Relaxed structures from a DFT study of the etch step (*O)Si(OH)3 + H2O(g) + NH3(g) → *OH + NH3(g) + Si(OH)4(g) (H2O breaking the last Si-O back bond, with NH3 as the proton's relay; once the site has reacted with 2 H2O) on α-cristobalite SiO2(101) with 4.9 single silanols per nm²

They can include metastable forms, forms that only their symmetry keeps from distorting, and reference structures, such as a clean host or a free molecule. Many lattices were held, and may come from another functional. Learned potentials proposed many of the starting structures, and made any amorphous part.

A slab (25 H, 1 N, 67 O and 32 Si atoms), relaxed in r2SCAN+rVV10 with the first 40 atoms held:
125
Lattice="12.8567 0 0 -2.0524 12.6918 0 0 0 25" pbc="T T F"
H 7.08 2.814 6
H 3.353 5.987 6
H -0.375 9.16 6
H 8.755 12.333 6
H 1.73 0.184 6.474
H 10.859 3.357 6.474
H 7.132 6.53 6.474
H 3.405 9.703 6.474
O 5.86 1.102 7.332
O 2.133 4.275 7.332
O 11.262 7.448 7.332
O 7.535 10.621 7.332
Si 6.589 2.542 7.355
Si 2.862 5.715 7.355
Si -0.866 8.888 7.355
Si 8.264 12.061 7.355
Si 2.254 0.295 7.843
O 9.267 0.518 7.774
Si 11.383 3.467 7.843
O 5.539 3.691 7.774
Si 7.656 6.64 7.843
O 1.812 6.864 7.774
Si 3.929 9.813 7.843
O 10.941 10.037 7.774
O 0 2.816 7.898
O 9.129 5.989 7.898
O 5.402 9.162 7.898
O 1.675 12.335 7.898
Si 5.232 0.017 8.345
O 2.383 1.84 8.29
Si 1.505 3.19 8.345
O 11.512 5.013 8.29
Si 10.634 6.363 8.345
O 7.785 8.186 8.29
Si 6.907 9.536 8.345
O 4.058 11.358 8.29
O 7.806 2.577 8.414
O 4.078 5.75 8.414
O 0.351 8.923 8.414
O 9.481 12.096 8.414
Si 9.111 1.717 8.849
Si 5.379 4.894 8.844
Si 1.649 8.06 8.845
Si 10.779 11.241 8.847
O 10.405 2.684 8.863
O 6.682 5.848 8.867
O 2.95 9.019 8.867
O -0.771 12.191 8.865
O 1.537 3.924 9.773
O 10.66 7.007 9.826
O 6.927 10.157 9.836
O 5.2 0.588 9.878
O 8.961 1.111 10.332
O 5.207 4.293 10.338
O 1.439 7.413 10.31
O 10.565 10.675 10.341
O 0.25 2.188 11.191
Si 0.888 3.671 11.215
O 5.454 8.499 11.25
Si 4.505 0.474 11.341
O 9.173 5.414 11.278
Si 9.992 6.813 11.276
Si 6.239 9.919 11.279
O 1.65 11.758 11.442
O 3.479 1.731 11.55
O -0.217 4.802 11.554
O 9.016 8.048 11.604
O 5.182 11.082 11.662
Si 9.519 1.359 11.836
Si 1.942 7.636 11.83
Si 5.702 4.521 11.856
Si 11.084 10.886 11.858
H 5.591 11.939 11.928
O 11.025 0.802 11.995
O 9.601 2.951 12.144
O 7.166 3.895 12.144
O 3.406 7 12.066
O 2.079 9.218 12.112
O -0.352 10.152 12.062
O 5.821 6.082 12.234
O -1.539 12.445 12.22
Si 12.558 1.149 12.314
O 2.065 3.831 12.31
Si 8.721 4.28 12.337
O 11.144 6.802 12.414
Si 4.933 7.433 12.356
O 7.39 9.919 12.417
Si 1.179 10.531 12.388
O 5.562 0.603 12.553
Si 3.3 2.866 12.704
Si -0.399 5.91 12.726
O 8.558 0.516 12.797
O 4.662 3.756 12.844
O 0.887 6.888 12.811
Si 8.762 9.159 12.762
O 10.001 10.194 12.838
H 4.49 10.93 13.431
H 8.062 0.875 13.612
O -0.098 1.844 13.776
O 8.919 4.832 13.871
O 5.038 8.049 13.851
O 1.341 10.872 13.979
Si 5.845 0.228 14.129
H 0.822 1.874 14.094
O 2.855 2.275 14.143
O -0.753 5.162 14.133
H 9.841 4.908 14.164
H 5.906 8.319 14.174
O 8.486 8.465 14.207
O 4.044 11.3 14.216
H -0.372 4.286 14.272
H 2.254 10.656 14.263
H 3.477 1.644 14.589
H 9.206 7.986 14.625
O 7 1.167 14.682
H 6.769 2.628 14.865
H 5.755 4.034 14.878
H 1.784 12.426 14.886
O 4.479 0.454 15.04
H 7.419 4.242 14.955
N 6.627 3.655 15.241
H 6.592 3.531 16.259
H 7.055 1.376 16.515
O 7.001 1.905 17.34
H 6.523 1.358 17.968

A slab (25 H, 1 N, 67 O and 32 Si atoms), relaxed in r2SCAN+rVV10 with the first 40 atoms held:
125
Lattice="12.8567 0 0 -2.0524 12.6918 0 0 0 25" pbc="T T F"
H 7.08 2.814 6
H 3.353 5.987 6
H -0.375 9.16 6
H 8.755 12.333 6
H 1.73 0.184 6.474
H 10.859 3.357 6.474
H 7.132 6.53 6.474
H 3.405 9.703 6.474
O 5.86 1.102 7.332
O 2.133 4.275 7.332
O 11.262 7.448 7.332
O 7.535 10.621 7.332
Si 6.589 2.542 7.355
Si 2.862 5.715 7.355
Si -0.866 8.888 7.355
Si 8.264 12.061 7.355
Si 2.254 0.295 7.843
O 9.267 0.518 7.774
Si 11.383 3.467 7.843
O 5.539 3.691 7.774
Si 7.656 6.64 7.843
O 1.812 6.864 7.774
Si 3.929 9.813 7.843
O 10.941 10.037 7.774
O 0 2.816 7.898
O 9.129 5.989 7.898
O 5.402 9.162 7.898
O 1.675 12.335 7.898
Si 5.232 0.017 8.345
O 2.383 1.84 8.29
Si 1.505 3.19 8.345
O 11.512 5.013 8.29
Si 10.634 6.363 8.345
O 7.785 8.186 8.29
Si 6.907 9.536 8.345
O 4.058 11.358 8.29
O 7.806 2.577 8.414
O 4.078 5.75 8.414
O 0.351 8.923 8.414
O 9.481 12.096 8.414
Si 5.373 4.894 8.841
Si 1.649 8.06 8.841
Si 10.779 11.241 8.847
Si 9.11 1.721 8.856
O 10.408 2.682 8.864
O 6.683 5.841 8.869
O 2.95 9.019 8.867
O -0.771 12.189 8.866
O 1.532 3.919 9.775
O 10.702 6.981 9.834
O 6.952 10.135 9.849
O 5.214 0.581 9.879
O 5.139 4.3 10.326
O 1.431 7.407 10.298
O 10.556 10.673 10.342
O 8.953 1.174 10.363
O 0.316 2.143 11.207
Si 0.921 3.642 11.231
O 5.498 8.43 11.228
Si 4.527 0.442 11.342
O 9.243 5.328 11.267
Si 10.061 6.728 11.284
Si 6.286 9.845 11.294
O 1.673 11.726 11.428
O 3.497 1.688 11.567
O -0.197 4.745 11.605
O 9.041 7.937 11.601
O 5.245 11.006 11.718
Si 5.696 4.476 11.826
Si 1.963 7.616 11.808
Si 9.514 1.356 11.878
Si 11.096 10.855 11.855
O 11.036 0.829 11.971
O 7.161 3.816 11.969
O 3.422 6.953 11.999
O -0.332 10.126 12.02
H 5.667 11.86 11.991
O 2.117 9.197 12.096
Si 12.57 1.131 12.325
O 9.542 2.915 12.347
O 2.115 3.812 12.301
Si 8.669 4.264 12.338
O 5.838 6.027 12.256
Si 4.94 7.378 12.33
O -1.557 12.405 12.26
O 11.183 6.717 12.444
O 7.432 9.779 12.445
Si 1.197 10.497 12.367
O 5.593 0.548 12.549
Si 3.325 2.83 12.715
O 8.598 0.424 12.808
O 4.699 3.701 12.848
Si -0.33 5.864 12.782
O 0.917 6.895 12.802
Si 8.831 9.047 12.755
O 10.032 10.122 12.836
H 4.473 10.858 13.399
H 8.093 0.771 13.622
O -0.118 1.828 13.788
O 8.682 4.921 13.841
O 4.987 8.012 13.822
H 8.85 5.868 13.944
O 1.328 10.828 13.963
Si 5.858 0.151 14.123
H 0.795 1.901 14.115
H 5.811 8.392 14.141
O 2.876 2.249 14.155
O -0.461 5.17 14.233
O 8.708 8.237 14.174
O 4.037 11.22 14.195
H -0.573 4.213 14.261
H 2.231 10.592 14.262
H 3.486 1.603 14.592
O 7.023 1.067 14.692
H 6.758 2.522 14.878
H 5.669 3.867 14.874
H 7.314 4.178 14.94
H 9.233 8.565 14.909
H 1.784 12.375 14.856
O 4.487 0.393 15.024
N 6.562 3.545 15.243
H 6.536 3.433 16.262
H 7.043 1.279 16.533
O 6.954 1.796 17.362
H 6.413 1.256 17.943
